According to PBE0-D3(BJ)/SMD//B3LYP-D4, the aqueous oxidation of the Ge-Ge bond of Ge(OGeH3)2(GeH3)-GeH3 (a cluster model of germanium under its native oxide) by peracetic acid (3 further explicit waters, etchant at 1 mol/L, multistep oxidation) (remark: this method missed its lab check; ωB97M-V's barriers for Ge and SiGe are far above those from measured etch rates) has a ΔG‡ at 25 °C (maximum rise in G from the reactants or any prior minimum) of 87.3 kJ mol⁻¹ and a log10 of the Eyring rate constant per bond (s⁻¹) at 25 °C and 1 M etchant of -2.5. At the r2SCAN-D4/SMD//B3LYP-D4 level, the aqueous cleavage of the Si-N bond of Si(OH)3-NHSiH3 (a cluster model of silicon nitride) by water (6 further explicit waters, in pure water, an alternative to the lowest path found, associative path) (remark: this method missed its lab check; ωB97M-V's Si-N barriers are far below those from measured etch rates) shows a ΔG‡ at 25 °C (maximum rise in G from the reactants or any prior minimum) of 59.8 kJ mol⁻¹. At the LC-ωPBE-D3(BJ)/SMD//B3LYP-D4 level, the cleavage of the Mo–O bond by H$_3$PO$_4$ in water for the MoO$_2$(OH)-OMoO$_2$OH cluster model of MoO$_3$ (no further explicit waters, etchant at 1 mol/L, a path on which the metal first binds the new group) (remark: this method missed its lab check; the metal has fewer neighbors than in many solids, so may react far more easily than its film; the metal may hold too few waters; ωB97M-V's barriers on metals are below measured ones; forms with a further bridge, which can be much lower, were left out) shows a ΔG‡ at 25 °C (maximum rise in G from the reactants or any prior minimum) of 36.5 kJ mol⁻¹ and a log10 of the Eyring rate constant per bond (s⁻¹) at 25 °C and 1 M etchant of 6.4. At the LC-ωPBE-D3(BJ)/SMD//B3LYP-D4 level, the wet-chemical oxidation of the Si-C bond in a SiOCH low-k dielectric (Si(OSiH$_3$)$_2$(OH)-CH$_3$ cluster) by aqueous H$_2$O$_2$ (3 further explicit waters, etchant at 1 mol/L, multistep oxidation) (remark: this method missed its lab check) shows a ΔG‡ at 25 °C (maximum rise in G from the reactants or any prior minimum) of 199.8 kJ mol⁻¹ and a log10 of the Eyring rate constant per bond (s⁻¹) at 25 °C and 1 M etchant of -22.2. According to ωB97M-V/C-PCM//B3LYP-D4, the breaking of the Si-Ge bond in a cluster model of SiGe, Si(OH)F$_2$-GeH$_3$, on reaction with F⁻ in the aqueous phase (3 further explicit waters, etchant at 1 mol/L, an alternative to the lowest path found, associative path) (remark: this method missed its lab check; ωB97M-V's barriers for Ge and SiGe are far above those from measured etch rates) has a ΔG‡ at 25 °C (maximum rise in G from the reactants or any prior minimum) of 48.4 kJ mol⁻¹. According to LC-ωPBE-D3(BJ)/SMD//B3LYP-D4, the breaking of the Ti-O bond in a cluster model of TiO$_2$, Ti(OH)$_3$-OTi(OH)$_3$, on reaction with F⁻ in the aqueous phase (2 further explicit waters, etchant at 1 mol/L, an alternative to the lowest path found, a path on which the metal first binds the new group) (remark: this method missed its lab check; the metal has fewer neighbors than in many solids, so may react far more easily than its film; the metal may hold too few waters; ωB97M-V's barriers on metals are below measured ones; forms with a further bridge, which can be much lower, were left out) has a ΔG‡ at 25 °C (maximum rise in G from the reactants or any prior minimum) of 52.1 kJ mol⁻¹. At the ωB97M-V/C-PCM//B3LYP-D4 level, the Ga-O bond-breaking step in wet etching of Ga$_2$O$_3$ (modeled by the GaCl$_2$(H$_2$O)-OGa(OH)$_2$(H$_2$O) cluster) by liquid water (3 further explicit waters, in pure water, hydrolysis) (remark: this method missed its lab check; the metal has fewer neighbors than in many solids, so may react far more easily than its film; the metal may hold too few waters; ωB97M-V's barriers on metals are below measured ones; forms with a further bridge, which can be much lower, were left out) shows a ΔG‡ at 25 °C (maximum rise in G from the reactants or any prior minimum) of 24.1 kJ mol⁻¹ and a log10(k$_{Eyring}$/s⁻¹) per bond at 25 °C in pure water of 8.6. According to DLPNO-CCSD(T)/CBS//B3LYP-D4 plus ωB97M-V/SMD solvation, the aqueous cleavage of the Si-Si bond of Si(OH)3-SiH2PH2 (a cluster model of phosphorus-doped silicon) by OH⁻ (3 further explicit waters, etchant at 1 mol/L, associative path) (remark: this method missed its lab check) has a ΔG‡ at 25 °C (maximum rise in G from the reactants or any prior minimum) of 58.3 kJ mol⁻¹ and a log10 of the Eyring rate constant per bond (s⁻¹) at 25 °C and 1 M etchant of 2.6.